CuV2Se4 [Fd-3m] was studied in r²SCAN, where its net magnetic moment μ equals 0.45 μB per atom.